Computed values

Formula  Space group  System  Functional  Remark  Mean electron mass [m_e]
Ga4AlAs2N3  P1  -  LDA  -  0.10
ZrZnIn<sub>2</sub>N<sub>4</sub>  Pm  -  r2SCAN  -  0.20
HfMgSiO<sub>5</sub>  C2/c  -  r2SCAN  -  0.48
BiBa<sub>2</sub>K<sub>2</sub>Sb  P-4m2  1/1 SL  PBEsol  -  0.21
CuAgCdSiS2Te2  C2  -  LDA  doubtful: the gap is so narrow that the bands may be inverted  0.12
CaLiTeI  R3m  -  mTASK  doubtful  2.11
Li<sub>3</sub>PSe<sub>4</sub>  P-43m  -  LDA  -  0.64
TaCu<sub>3</sub>S<sub>3</sub>Te  R3m  -  r2SCAN  -  1.16
KCs<sub>3</sub>Te<sub>2</sub>  P-4m2  -  r²SCAN-L  -  0.34
Sr<sub>4</sub>GeSn  R-3m  -  LDA  doubtful: the gap is so narrow that the bands may be inverted  0.52
Al<sub>2</sub>CuPS<sub>2</sub>  I-4m2  -  WC  -  0.37
Sn<sub>6</sub>SiS<sub>2</sub>O<sub>6</sub>  R3m  -  r²SCAN+rVV10  -  0.49
Mg<sub>4</sub>CdS<sub>4</sub>Se  I-4m2  -  MS2  -  0.27
V<sub>2</sub>GaYO<sub>8</sub>  I-4  -  r2SCAN  doubtful  3.63
SrHfV2O8  C2/m  -  r2SCAN  -  1.19
BiRuTa  F-43m  -  LAK  -  0.16
NbAlO<sub>4</sub>  Pnc2  -  PBEsol  doubtful  3.02
Al<sub>2</sub>GaIn<sub>3</sub>Sb<sub>6</sub>  Pmm2  -  r2SCAN  -  0.04
AuCs<sub>4</sub>Br<sub>2</sub>Cl  P2/m  -  r2SCAN  doubtful  0.62
HgZnCd<sub>4</sub>Se<sub>6</sub>  P1  -  GAM  doubtful: the gap is so narrow that the bands may be inverted  0.03
LaSbO<sub>4</sub>  Cmmm  -  LMBJ  -  0.53
AsSAt  P2<sub>1</sub>/m  -  PBEsol  -  0.15
Cu2TiTe3  Imm2  -  HSE06  doubtful  0.63
Li<sub>4</sub>RbCsCl<sub>6</sub>  C2/m  -  r2SCAN  -  0.44
ZnMg<sub>4</sub>S<sub>5</sub>  I4/m  -  EV93  -  0.42
HgCd<sub>2</sub>MgSe<sub>4</sub>  I-42m  -  PBEsol  -  0.07
Sr2AsBr  R-3m  -  r2SCAN  -  0.44
Mg<sub>3</sub>HgTeSe<sub>3</sub>  Amm2  -  TM  -  0.14
Ga<sub>4</sub>SrBaO<sub>8</sub>  P-31m  -  r2SCAN  -  0.36
Zn<sub>2</sub>Mg<sub>2</sub>S<sub>2</sub>SeTe  Pm  -  vdW-DF3-opt1  -  0.18
ReAlSn  P4/nmm  -  r2SCAN  doubtful: the gap is so narrow that the bands may be inverted  0.49
Bi<sub>4</sub>CaSrO<sub>8</sub>  Cm  -  HSE06+D3(BJ)  -  0.42